Computed values

transition-state theory on r2SCAN+rVV10 run on non-crystalline Al2O3 with 7.2 surface OH groups per square nanometer, reaction O-H* + SiMe2(NMe2)2 → O-SiMe2(NMe2)* + HNMe2 (SiMe2(NMe2)2 = bis(dimethylamino)dimethylsilane), 1.11 nm² cell, gas at 10 Pa (remark: this method missed its lab check on sticking probabilities; a higher saddle may lie on the way; one patch of a glass that a learned potential made; the slab has a lower form) finished: Arrhenius activation energy of the reaction from the adsorbed state at 250 °C = 0.76 eV, log10 of the attempt frequency for reaction from the adsorbed state in s⁻¹ at 250 °C = 11.7, decadic logarithm of the rate coefficient in s⁻¹ for reaction out of the adsorbed state at 250 °C = 4.4, log10(k_−1/s⁻¹) for the reverse step at 250 °C = 12.0, log10 of the reaction probability per impingement at T = 250 °C = -4.5
transition-state theory on HSE06-D3(BJ)//r2SCAN+rVV10 run on non-crystalline SiO2 with 4.1 surface OH groups per square nanometer, reaction O-H* + Hf(OiPr)4 → O-Hf(OiPr)3* + iPrOH (Hf(OiPr)4 = tetraisopropoxohafnium) at a full inhibitor layer of bis(dimethylamino)dimethylsilane (bound by SiMe2(NMe2)2 + H* → SiC4H12N* + C2H7N; 2.1 per nm²), 1.45 nm² cell, gas at 10 Pa (remark: not checked against measurements; an unconfirmed saddle; one patch of a glass that a learned potential made; the slab has a lower form; with estimated vibrations) finished: Arrhenius activation energy of the reaction from the adsorbed state at 250 °C = 0.93 eV, decadic logarithm of the rate coefficient in s⁻¹ for reaction out of the adsorbed state at 250 °C = 4.2, log10(k_−1/s⁻¹) for the reverse step at 250 °C = 6.4, log10 of the reaction probability per impingement at T = 250 °C = -8.6
transition-state theory on r2SCAN+rVV10 run on a-Si3N4 surface bearing 4.3 NH2 groups and 4.3 NH groups per nm², reaction [C4H6O2]H* + RuO4 → [C4H6O2]ORuO2(OH)* at a full inhibitor layer of butanoic acid (bound by nPrCOOH + NH2* → C4H7O2* + NH3; 4.3 per nm²), 1.16 nm² cell, gas at 10 Pa (remark: not checked against measurements; its edge-sharing tetrahedra may be unusually reactive; one patch of a glass that a learned potential made; the slab has a lower form; with estimated vibrations) finished: Arrhenius activation energy of the reaction from the adsorbed state at 250 °C = 1.08 eV, log10 of the attempt frequency for reaction from the adsorbed state in s⁻¹ at 250 °C = 12.4, decadic logarithm of the rate coefficient in s⁻¹ for reaction out of the adsorbed state at 250 °C = 2.1, log10(k_−1/s⁻¹) for the reverse step at 250 °C = -5.0, log10 of the reaction probability per impingement at T = 250 °C = -8.7
transition-state theory on r2SCAN+rVV10 run on pristine Ru(0001), reaction RuCp2 → C10H9Ru* + H* (by C-H scission; RuCp2 = bis(cyclopentadienyl)ruthenium) at a full inhibitor layer of butylphosphonic acid (bound by BuPO3H2 → PC4H10O3* + ½ H2; 5.7 per nm²), less one molecule per cell,, 1.57 nm² cell, gas at 10 Pa (remark: not checked against measurements; an unconfirmed saddle; the reference layer relaxed to a lower form; the top may be a constrained point on the way into the layer; with estimated vibrations) finished: Arrhenius activation energy of the reaction from the adsorbed state at 250 °C = 1.76 eV, log10 of the attempt frequency for reaction from the adsorbed state in s⁻¹ at 250 °C = 12.1, decadic logarithm of the rate coefficient in s⁻¹ for reaction out of the adsorbed state at 250 °C = -4.9, log10(k_−1/s⁻¹) for the reverse step at 250 °C = 10.4, log10 of the reaction probability per impingement at T = 250 °C = -17.2